Simulation summary

tetragonal CoZnTe₂ [P4̄m2] | BLYP | calculated band gap: 0.15 eV
Nb2Mo4IrPt [Pm] | DFT-PBEsol | calculated band gap: 0.00 eV